Calculated properties

[r²SCAN] amorphous InGaZnO4 generated with a cooling rate of 270 K/ps, In atom (neighbours O at 2.12, 2.14, 2.16, 2.17 and 2.17 Å; nearest metal In at 3.02 Å), pristine, quenched model 2 (remark: not checked against measurements; a learned potential made the glass): In 1s BE shift (initial state only) vs. mean In BE of the defect-free film = 0.25 eV